Computed values

## ScAu2P2As (space group P-6m2)
PBE+D3(BJ) results
density of states within about 0.2 eV of the Fermi level: 0.287 states/eV per atom